Simulation summary

Q: What does r²SCAN give for Cu2FeSn3S8 (R-3m) (at 600 kelvin)?
A: The frequency at which the normalised accumulated lattice thermal conductivity reaches 50% is 37 cm^-1 and the frequency at which the normalised accumulated lattice thermal conductivity reaches 90% is 112 cm^-1.

Q: What does r²SCAN+rVV10 give for Na6CaI8 (Fm-3m) (at 300 kelvin)?
A: The frequency at which the normalised accumulated lattice thermal conductivity reaches 50% is 28 cm^-1 and the frequency at which the normalised accumulated lattice thermal conductivity reaches 90% is 61 cm^-1.

Q: What does r²SCAN+rVV10 give for Cr2Se3S (P3m1) (at 600 K)?
A: The frequency at which the normalised accumulated lattice thermal conductivity reaches 50% is 70 cm^-1 and the frequency at which the normalised accumulated lattice thermal conductivity reaches 90% is 119 cm^-1.

Task: estimate the r²SCAN result for KCr3S5 (C2/m) (at 300 K).
Answer: frequency at which the normalised accumulated lattice thermal conductivity reaches 50% 73 cm^-1 and frequency at which the normalised accumulated lattice thermal conductivity reaches 90% 177 cm^-1

Q: What does r²SCAN give for β-calcium tetraborate (at 600 kelvin)?
A: The frequency at which the normalised accumulated lattice thermal conductivity reaches 50% is 211 cm^-1 and the frequency at which the normalised accumulated lattice thermal conductivity reaches 90% is 700 cm^-1.

Q: What does r²SCAN give for γ-germanium nitride (Fd-3m) (at 300 kelvin)?
A: The frequency at which the normalised accumulated lattice thermal conductivity reaches 50% is 80 cm^-1 and the frequency at which the normalised accumulated lattice thermal conductivity reaches 90% is 214 cm^-1.

Task: estimate the r²SCAN+U result for CsVF4 (P2/c) (at 300 kelvin).
Answer: frequency at which the normalised accumulated lattice thermal conductivity reaches 50% 119 cm^-1 and frequency at which the normalised accumulated lattice thermal conductivity reaches 90% 386 cm^-1

Task: estimate the r²SCAN result for Sr3CuPtO6 (C2/c) (at 600 kelvin).
Answer: frequency at which the normalised accumulated lattice thermal conductivity reaches 50% 63 cm^-1 and frequency at which the normalised accumulated lattice thermal conductivity reaches 90% 168 cm^-1